## SiSn (C2/m)
r2SCAN meta-GGA results
shear sound speed (polycrystalline): 3.054 km/s
Debye temperature ΘD from the average sound velocity: 335.8 K

## Si6Ge5Sn (Cm)
GFN1-xTB (tight binding) results
shear sound speed (polycrystalline): 3.030 km/s
Debye temperature ΘD from the average sound velocity: 351.2 K